## orthorhombic CoFeB₂ in Pmc2₁
DFT-PBEsol results
ρ_calc: 7.44 g/cm³
Fermi-level density of states: 0.51 per eV per atom

## Ca5Hg7O12 in C2/c, (11-2) surface
DFT-r2SCAN results
γ_surf: 0.62 J/m2

## orthorhombic Al₅ZrHfSi in Pmma
DFT-r2SCAN results
bulk modulus: 111 GPa

## rhombohedral Sc₃NaS₄(011̄8) slab in R3̄m
DFT-PBEsol results
E_vac − E_F: 3.15 eV